Simulation summary

With RPBE//r2SCAN+rVV10, we obtain for the etch step Cl(g) → Cl (on the site's own Si), with the surface's Si-Si (the named bond) parted (the first reaction of Cl• near the Si-Si back bond of (*Si)2SiCl2; once the site has reacted with 1 HCl) on Si(111), with one H on each top Si atom (1.15 nm² cell) (remark: r2SCAN+rVV10 missed its lab check on barriers; a barrierless path may exist; another bond may react more easily; its electronic state is in doubt; semilocal DFT tends to lower or remove radicals' barriers; the etchant has already bound at the start; the path was followed in a higher electronic state; the saddle covers only part of the step; the saddle may be that of another motion) a reverse activation energy of 0.66 eV.
With scalar-relativistic r2SCAN, we obtain for a free pair of neutral lutetium and bismuth atoms (lowest-energy electronic solution found) a HOMO eigenvalue at an interatomic distance of 1.6 Å of -4.52 eV, a HOMO eigenvalue at an interatomic distance of 1.8 Å of -4.60 eV, a HOMO eigenvalue at an interatomic distance of 2 Å of -4.76 eV, a HOMO eigenvalue at an interatomic distance of 2.2 Å of -4.80 eV, a HOMO eigenvalue at an interatomic distance of 2.4 Å of -4.43 eV and a HOMO eigenvalue at an interatomic distance of 2.6 Å of -4.17 eV.
With transition-state theory on r2SCAN+rVV10, we obtain for the reaction MoO2(acac)2 → MoO2(acac)2* (between the inhibitors; MoO2(acac)2 = bis(acetylacetonato)dioxomolybdenum) at a full inhibitor layer of bis(dimethylamino)dimethylsilane (bound by SiMe2(NMe2)2 → SiC6H17N2* + ½ H2; 2.0 per nm²) on Mo(110) (clean surface) (1.54 nm² surface unit cell, gas-phase pressure of 10 Pa) (remark: not checked against measurements; from a constrained structure, not a true saddle; the adsorbed precursor is ionized, so this holds only at about one per cell; the inhibitors move aside, over an unknown barrier; the top may be a constrained point on the way into the layer; with estimated vibrations) a log10 of the net turnover frequency in s⁻¹ at 150 °C, neglecting competing reactions of -3.1, a log10 of the net turnover frequency in s⁻¹ at 250 °C, neglecting competing reactions of -3.0 and a log10 of the net turnover frequency in s⁻¹ at 350 °C, neglecting competing reactions of -2.9.
With PBEsol, we obtain for the band of the Hf-O stretch of O bonded to C and Hf (mixed with the motion of the slab's own bonds; one mode per cell) at the reacting site after the step O-H* + Hf(OMe)4 → O-Hf(OMe)3* + MeOH on hydroxyl-covered (0001) face of alpha-Al2O3 with 15.3 bridged OH groups/nm² (supercell cross-section 1.4 nm²) (remark: the product may have lower forms) an average interatomic distance in the bonds that stretch of 2.018 Å.
With ωB97M-V/SMD//B3LYP-D4, we obtain for the third TS in the Si-Ge bond-breaking reaction between HF2⁻(aq) and the SiGe model cluster SiH(GeH3)2-GeH3 (3 further explicit waters, etchant at 1 mol/L, associative path; at this point: Si-F forms and H transfer) a q_IAO(central Si) of 0.81 e, an IAO partial charge of the leaving germanium atom of -0.38 e and a forming-bond Si–F Wiberg index of 0.14.
Calculations on randomly placed Rh vacancies in RhSi (space group Pnma) (6.0 per 100 lattice sites, or 12% of the Rh sites) with r2SCAN on PBEsol geometries yield a density of states at the Fermi level of 0.29 states/(eV atom).
With PBEsol on r2SCAN geometries, we obtain for the model's only O atom bonded to two Si and one Hf in the amorphous HfO2 in a stack of a-HfO2/a-SiO2 between TiN(001) electrodes with 1.7 extra O atoms per nm² (remark: atoms' shifts narrowly missed their lab check; one small model of the interface; the shift's zero is unsure by a few tenths of an eV) an initial-state O 1s binding-energy shift (relative to the mean line 3 to 5.5 Å from the metal in the amorphous HfO2) of 1.29 eV.
Calculations on SiH3Br adsorbed on Si-terminated Mo5Si3(110) with RPBE//rev-vdW-DF2 (remark: the same calculation in rev-vdW-DF2 missed its lab check) yield an adsorption energy (negative values indicate binding) of -0.55 eV and a ΔEf (vs. SiH4(g), HBr(g), H2(g)) of -1.23 eV.
With PBEsol (partly with r2SCAN force constants) + T-matrix and Boltzmann transport, we obtain for the point defect F_N in zinc-blende boron nitride (charge q = 0, n_def = 1×10²⁰ cm⁻³) (remark: the same calculation in r2SCAN missed its lab check; from a small supercell, whose images affect the defect strongly; rough, as a distortion around the defect is nearly unstable) a lattice thermal conductivity κL at 200 K of 597 W/mK, a lattice thermal conductivity κL at 400 K of 330 W/mK and a lattice thermal conductivity κL at 600 K of 270 W/mK.
Calculations on sulfur occupying one molybdenum site in a single layer of 2H-MoS2 in vacuum with both in-plane lattice constants expanded by 2% with HSE06 (remark: not checked against measurements) yield a formation energy when neutral (from α-S and bcc Mo) of 6.62 eV, a formation energy of the neutral defect under Mo-rich conditions of 8.07 eV and a formation energy of the neutral defect under S-rich conditions of 3.74 eV.
With r2SCAN, we obtain for an H atom (neighbours Ga at 1.69 Å (which has 4 O), In at 1.99 Å (5 O); nearest O at 2.45 and 2.51 Å) at an O vacancy holding one H (charge -1; as H on metal; the missing O was bonded to 3 In and 1 Ga; nearest metals Ga at 2.0 Å, In at 2.2 Å, In at 2.3 Å, In at 2.7 Å and In at 3.0 Å) in amorphous InGaZnO4 with a low mass density of 5.53 g cm⁻³ (remark: such values missed their lab check, which had only other elements; a learned potential made the glass; metals trap two of the electrons, and in HSE06 such forms are almost never as stable as charge +1) a ²H QCC (C_Q) of 0.042 MHz and a quadrupolar asymmetry parameter ηQ of 0.74.
Calculations on gaseous BH2(NMe3) (name: dihydrido(trimethylamine)boron) with ωB97X-D3(BJ) yield a zero-point energy of 3.930 eV.
Calculations on the reaction AlBrI* → AlI* + Br* on Al-terminated Al3Ti(110) with harmonic transition-state theory on optB88-vdW//rev-vdW-DF2 (remark: the same calculation in rev-vdW-DF2 missed its lab check on barriers) yield a log10 of the rate constant of the forward reaction in s⁻¹ at 200 °C of 9.0, a log10 of the rate constant of the forward reaction in s⁻¹ at 300 °C of 9.6, a log10 of the rate constant of the forward reaction in s⁻¹ at 400 °C of 10.0 and a base-10 logarithm of the per-site reverse rate constant in s⁻¹ at 300 °C and unit coverages of 12.4.
Calculations on the initial uptake of WCl5 after the inhibitor acetylacetone (enol) (100 Pa; a layer with a one-molecule gap in each cell wherever it stays) on bare TiN(100) vs. a-SiO2, σ(OH) = 4.1 nm⁻² (p_precursor = 10 Pa) with transition-state theory on rev-vdW-DF2//r2SCAN+rVV10 (no better than guessing on published processes) (remark: this method missed its lab check on sticking probabilities; first steps on ideal surfaces, not a film's selectivity; one patch of a glass that a learned potential made; the slab has a lower form; this approach missed its lab check on selectivity; uptake on TiN(100) may be too high) yield an orders of magnitude in uptake-rate ratio, TiN(100) over SiO2, at 250 °C of 1.3, an orders of magnitude in uptake-rate ratio, TiN(100) over SiO2, at 400 °C of 2.0 and an orders of magnitude in uptake-rate ratio, TiN(100) over SiO2, at 550 °C of 2.3.
Calculations on Cu_In in free-standing monolayer InSe with HSE06 (remark: such values missed their lab check) yield a trap level Et − Ev (0/-1) of 1.73 eV, a trap depth Ec − Et (0/-1) of 0.54 eV, a vacuum-referenced (0/-1) charge transition level of -4.70 eV, a trap level Et − Ev (-1/-2) of 2.40 eV, a trap depth Ec − Et (-1/-2) of -0.13 eV and a vacuum-referenced (-1/-2) charge transition level of -4.04 eV.
With LDA, we obtain for a 5-layer stack of WS2 in AbA BcB CbC BaB AcA stacking (stacking notation starts at the bottom, capitals mark anions) (remark: not checked against measurements) a fixed lattice constant (a = a_monolayer) of 3.131 Å, a ΔV (top vacuum − bottom vacuum) of -237.5 mV and an out-of-plane 2D polarization (positive upward) of -2.103 pC/m.